Calculated properties

crystal, symmetry, method, remark, mean Fermi velocity [10⁵ m/s]
cubic PdCd, Pm-3m, HSE06 hybrid DFT, doubtful, 8.846